1. formation of Mo(NH2O)(OH)Cl2 from MoO2Cl2 and NH3 via gas-phase addition: r2SCAN-D4//ωB97X-D3(BJ) (remark: not checked against measurements; spin-contaminated; part of the path wasn't followed, so the barrier may be higher) relative enthalpy ΔH of the singlet TS in step 2 of 2 at 298 K (separated reactants as zero) 341.4 kJ/mol
2. overall reaction Ru(PF3)5(g) + 5 (CH3)2NNH2(g) → Ru(s) + 10 HCN(g) + 5 PH3(g) + 15 HF(g): optB88-vdW//rev-vdW-DF2 (remark: this method missed its lab check, putting depositions too far uphill) reaction energy (electronic) 24.10 eV, free energy of reaction, ΔG_r, at 200 °C and a partial pressure of 1 bar for each gas 3.67 eV, free energy of reaction, ΔG_r, at 300 °C and a partial pressure of 1 bar for each gas 0.01 eV, free energy of reaction, ΔG_r, at 400 °C and a partial pressure of 1 bar for each gas -3.66 eV
3. single Sb-for-Ir substitution 0.8 Å under the terminating Si plane of IrSi(011), axes b < a < c, Sb relaxes off the site: rev-vdW-DF2 (remark: this method missed its lab check on pure metals; metastable, as the impurity lies lower away from the site; reference state: a whole plane shifted sideways, so it may depend on the slab's size; reference state: metastable, as a structure with a displaced host atom lies lower) segregation energy relative to the equivalent site 3.5 Å below the surface (negative if this site is favored) -2.20 eV
4. O atom at the [1-210]-axis symmetric tilt grain boundary on the (10-12) plane of hcp Ti, one solute atom per 0.81 nm²: r²SCAN (remark: not checked against measurements; the host has moments that may be an artifact) free-surface segregation energy from an interstitial site in bulk Ti (negative if bound), solute left where the cleavage finds it 0.37 eV
5. cassiterite (tin dioxide), tungsten-on-tin substitution (WSn), net spin 0 μB at charge +2 and 1 μB at charge +1: r²SCAN (remark: such energies were too low in their lab check) vertical photoionization energy for electron emission from charge state +1 1.26 eV, vertical emission energy for radiative hole capture at charge state +1 0.51 eV
6. gas-phase reaction Al(CH3CH(CH3)O)(CH3)2 + SiH(OSiH3)3 → Al(Si(OSiH3)3)(CH3)2 + CH3CH(CH3)OH, second reactant: a molecular model of a hydride; surface modeled: silica: transition-state theory with Eckart tunneling on ωB97M-V//ωB97X-D3(BJ) (remark: not checked against measurements; another of the model's groups binds in the highest saddle, which may lie too low) log10 of the per-collision reaction probability at 100 °C in the high-pressure limit -23.1, log10 of the per-collision reaction probability at 200 °C in the high-pressure limit -19.6, log10 of the per-collision reaction probability at 300 °C in the high-pressure limit -17.4, log10 of the per-collision reaction probability at 400 °C in the high-pressure limit -15.8
7. 4H-silicon carbide (space group P6_3mc), nitrogen–carbon complex (NC–CSi), 4H polytype, charge +1, on the Si site with 4 C at 1.88 to 1.89 Å and the C site with 4 Si at 1.88 to 1.90 Å, atom: Si with 1 N at 1.78 Å and 3 C at 1.87 to 1.89 Å, 1.8 Å from the defect: HSE06 ΔSCF on r2SCAN geometries (remark: such values missed their lab check; the frozen core may make Si's shifts 10 to 20% too large) Si 2p binding energy shift with respect to the corresponding site in the pristine bulk 0.63 eV, Si 2p core-level shift with respect to the site-averaged pristine bulk value 0.62 eV
8. gallium nitride, tungsten interstitial (W_i), net spin 0 μB at charge +4 and 1 μB at charge +3, in a metastable form at charge +4: HSE06 (remark: such values missed their lab check) relaxation energy in charge state +4, from the equilibrium geometry of charge state +3 0.64 eV, Huang-Rhys parameter for charge state +4, from the relaxed geometry of charge state +3 20, effective vibrational energy ħΩ of the charge +4 state along the +4/+3 configuration coordinate 27 meV, relaxation energy in charge state +3, from the equilibrium geometry of charge state +4 0.69 eV, Huang-Rhys parameter for charge state +3, from the relaxed geometry of charge state +4 20, effective vibrational energy ħΩ of the charge +3 state along the +4/+3 configuration coordinate 29 meV
9. magnesium oxide, chlorine interstitial (Cl_i), in the lowest form on its migration path: PBEsol (remark: not checked against measurements) relaxation volume ΔV_rel of the +1 charge state, Fermi energy at the valence band edge 27.6 Å3, V_rel (q = +1, E_F = CBM) 37.4 Å3
10. gas-phase reaction HfF4(SMe2) → HfF4 + Me2S: a collision-limit estimate on ωB97M-V//PBE0-D3(BJ) (remark: not checked against measurements) log10 of an upper bound on the high-pressure rate constant in s⁻¹ at 200 °C 9.2, log10 of an upper bound on the high-pressure rate constant in s⁻¹ at 300 °C 10.7, log10 of an upper bound on the high-pressure rate constant in s⁻¹ at 400 °C 11.7
11. non-crystalline In-Zn oxide of metal composition In:Zn = 2:1, O atom (neighbours Zn at 1.94 Å (which has 4 O), In at 2.14 Å (6 O), In at 2.23 Å (6 O), In at 2.38 Å (4 O); 2.79 Å from the defect) at an O vacancy (charge +1; the missing O was bonded to 3 In; nearest metals In at 1.8 Å, In at 2.3 Å, In at 3.4 Å, In at 3.6 Å and In at 3.7 Å): LAK on r2SCAN geometries (remark: not checked against measurements; a learned potential made the glass; it may ionize in a larger cell; this form is never the stable one in HSE06) isotropic hyperfine interaction constant of the ¹⁷O nucleus -65.3 MHz, ¹⁷O hyperfine tensor eigenvalue closest to zero -56.1 MHz, ¹⁷O hyperfine principal value (intermediate in magnitude) -56.4 MHz, principal ¹⁷O hyperfine coupling constant of largest magnitude -83.4 MHz
12. decomposition of adsorbed Ir(CH3C(O)CHC(CH2)O)(CO)2 to adsorbed Ir(CO)2 and CH3C(O)CHC(CH2)O species on the Al/Ir-terminated (110) surface of IrAl: rev-vdW-DF2 r(Ir···O) of the scissile bond in the transition structure 2.27 Å, imaginary frequency of the transition state (magnitude, rigid slab) 89 1/cm, net QTAIM charge on the adsorbate in the transition state -1.35 e, E_ZPE(TS) − E_ZPE(IS) -0.04 eV
13. sodium–selenium neutral-atom pair in isolation, lowest electronic state found, relative to the separate atoms: scalar-relativistic Hartree-Fock (remark: not checked against measurements) interatomic potential at 1.1 Å 41.17 eV, interatomic potential at 1.2 Å 28.39 eV, interatomic potential at 1.3 Å 20.09 eV, interatomic potential at 1.4 Å 14.31 eV, interatomic potential at 1.5 Å 10.07 eV, interatomic potential at 1.6 Å 6.889 eV
14. amorphous HfO2 surface bearing 6.7 OH groups per nm², reaction FC6H4NH2 → FC6H4NH2* (which only swaps a proton with the surface), 1.19 nm² cell, gas at 10 Pa: transition-state theory on rev-vdW-DF2//r2SCAN+rVV10 (remark: this method missed its lab check on sticking probabilities; a lower path may exist; one patch of a glass that a learned potential made; other bonds change too; the saddle may be that of another motion; the step only swaps a proton, and leaves the molecule whole) common logarithm of the rate coefficient for the reverse process (per second) at 250 °C 2.2
15. zincblende SiGe (space group F-43m), osmium-on-silicon substitution (OsSi), an ordered alloy, in its lowest form at each charge: DD-r2SCAN (remark: the same atoms are lower as another defect; not checked against measurements) defect relaxation volume for q = 0 0.3 Å3, dE_f/dε for biaxial strain in the (001) plane, tension positive, q = 0 -2 meV/%, dE_f/dε (uniaxial stress ∥ [110], tensile ε > 0, q = 0) -1 meV/%
16. dissociative electron attachment to gas-phase SiCl3I yielding Cl⁻ and SiCl2I: CCSD(T)//ωB97X-D3(BJ) (remark: not checked against measurements) E_th (thermochemical, 0 K) 1.01 eV
17. ScRu2 (space group P63/mmc), (10-10) top surface, current along [-12-10], single crystal with fully diffuse surfaces: r2SCAN + a Boltzmann size-effect model (remark: not checked against measurements; its bulk resistivity comes from a calculation that missed its lab check) ρ_film (5 nm, 295 K) 87.6 micro-ohm cm, ρ_film (10 nm, 295 K) 80.7 micro-ohm cm, ρ_film (20 nm, 295 K) 77.3 micro-ohm cm
18. organosilicate glass (SiCOH) with two methyl groups to three Si (modelled as Si27C18O45H54), reaction Si-CH3 + HF → Si-F + CH4 of one molecule with one Si-CH3 bond, at one 1.84 Å bond picked for a low product, with the attacked Si bonded to 3 O and 1 C, and the leaving C to 3 H and 1 Si at angles of 107°, 112° and 113° to the bond: PBE0-D3(BJ) on r2SCAN+rVV10 geometries (remark: the same calculation in r2SCAN+rVV10 missed its lab check on reaction energies; the glass is a bond-switching model) E(reacted glass) + E(gas-phase by-product) − E(pristine glass) − E(gas-phase reactant) -1.57 eV
19. vacuum-separated Hf0.5Zr0.5O2 (001) slab containing 8 cation planes and constructed from the antipolar orthorhombic structure (space group Pbca), indexed on a 10.0 × 5.2 × 5.1 Å cell, Hf and Zr in alternate planes, bare: r2SCAN on r2SCAN+rVV10 geometries (remark: not checked against measurements) surface energy (mean of both faces) 1.9 J/m^2, energy with respect to the bulk monoclinic (P21/c) phase 426.2 meV per cation, bulk energy difference ΔE, parent phase minus monoclinic (P21/c) phase 41.3 meV per cation, vacuum-level difference ΔE_vac between the two sides (absolute value) 0.00 eV
20. N(CH3)2* on Al/Sc-terminated Al3Sc(111), 1.16 nm² cell: RPBE//rev-vdW-DF2 (remark: not checked against measurements; the surface itself rearranges) coverage-dependent average formation energy per adsorbate, θ = 6.0 nm⁻², relative to CH4, NH3 and H2 in the gas phase 2.89 eV
21. bixbyite indium(III) oxide (space group Ia-3), hydrogen–fluorine complex (H_i–F_i), charge +1, spin 1/2, about C1 symmetry, nucleus: In with 6 O at 2.10 to 2.22 Å, 2.22 Å from the atom with the most spin: PBEsol on HSE06 geometries (remark: the defect's images may have set the spin's place) quadrupolar coupling constant C_Q of ¹¹⁵In -117 MHz, ∫(ρ↑ − ρ↓) dV over the atom's Voronoi cell 0.003 electrons
22. amorphous SiO2 surface bearing 4.1 OH groups per nm², (dimethylamino)dimethyl(3,3,3-trifluoropropyl)silane adsorbed, 1.45 nm² cell, gas at 10 Pa: transition-state theory on optB88-vdW//r2SCAN+rVV10 (remark: not checked against measurements; one patch of a glass that a learned potential made; the slab has a lower form) log₁₀ of the equilibrium fractional surface coverage of the undissociated molecule at 250 °C, reactions excluded -2.6
23. gaseous LiF, name: lithium fluoride: ωB97M-V//ωB97X-D3(BJ) adiabatic EA 0.21 eV
24. boron carbide (space group Cm), chromium interstitial (Cr_i): r2SCAN with HSE06 band edges (remark: a lower state may be missing; less sure for a partly filled d or f shell; the host's gap may be too narrow) (+1/0) donor level above the valence band 1.69 eV, (+1/0) donor level below the conduction band 2.11 eV, (0/-1) acceptor level above the valence band 2.92 eV, (0/-1) acceptor level below the conduction band 0.87 eV, (-1/-2) double acceptor level above the valence band 3.28 eV, (-1/-2) double acceptor level below the conduction band 0.52 eV
25. solid Mg2(dmamp)2(acac)2, molecular crystal, space group P-1, 1 formula unit per primitive cell: r2SCAN+rVV10//rev-vdW-DF2 (remark: the same calculation in rev-vdW-DF2 missed its lab check on differences between like compounds; melting and decomposition are ignored) base-10 logarithm of the vapor pressure in Pa at 25 °C -6.4, base-10 logarithm of the vapor pressure in Pa at 100 °C -1.1, base-10 logarithm of the vapor pressure in Pa at 150 °C 1.3, base-10 logarithm of the vapor pressure in Pa at 200 °C 3.3, T_sub(P_vap = 1 Torr) 442 K
26. reaction Co(iPr-dad)2* → Co(CH3CH(CH3)NCHCNCH(CH3)CH3)(iPr-dad)* + H* on Si-terminated CoSi2(111), iPr-dad: 1,4-diisopropyl-1,4-diazabutadiene: harmonic transition-state theory on RPBE//rev-vdW-DF2 (remark: the reactant is unbound in this method, so this means little) log10 of the forward rate constant in s⁻¹ at 200 °C 4.4, log10 of the forward rate constant in s⁻¹ at 300 °C 5.8, log10 of the forward rate constant in s⁻¹ at 400 °C 6.9
27. reaction W(CH3)6(g) + 2 SiH4(g) → WSi2(s) + 4 H2(g) + 6 CH3(g): ωB97M-V with measured sublimation enthalpies and rev-vdW-DF2's formation energy of the solid (remark: this method missed its lab check) ΔH_rxn(298 K) 5.05 eV
28. the gas-phase dissociation W(CO)5(OH2)⁻ (in loosely held pieces) → W(CO)4(OH2)⁻ + CO: ωB97M-V//ωB97X-D3(BJ) (remark: not checked against measurements) dissociation energy at 0 K 1.83 eV
29. gaseous GeH2(PMe3)⁺, doublet, cation of: dihydrido(trimethylphosphine)germanium: ωB97X-D3(BJ) E_ZPE 3.544 eV
30. elementary step TaI5* + AlH2* → TaI4* + AlH2I* on Al-terminated Al3Ta(110): harmonic transition-state theory on rev-vdW-DF2 (remark: this method missed its lab check on barriers; a lower minimum lies just before the saddle; further bonds break past the saddle) base-10 logarithm of the per-site forward rate constant in s⁻¹ at 200 °C and unit coverages 12.4, base-10 logarithm of the per-site forward rate constant in s⁻¹ at 300 °C and unit coverages 12.4, base-10 logarithm of the per-site forward rate constant in s⁻¹ at 400 °C and unit coverages 12.4
31. the gas-phase dissociation MoOClI → MoOCl + I: B2GP-PLYP-D3(BJ)//ωB97X-D3(BJ) (remark: not checked against measurements) bond dissociation energy D_0 3.23 eV
32. excess oxygen atom in a-TaC, mean over cells, most stable site half filled in equilibrium with ideal triplet O2 gas: PBEsol on rescaled r2SCAN geometries (remark: not checked against measurements; the glass itself settled at a site, which makes this unsure; a most stable site has a host atom moved to another place, and a lower one may have been missed; a learned potential made the glass) decadic logarithm of the 25 °C gas pressure in bars -115.9, decadic logarithm of the 100 °C gas pressure in bars -90.7, decadic logarithm of the 400 °C gas pressure in bars -46.1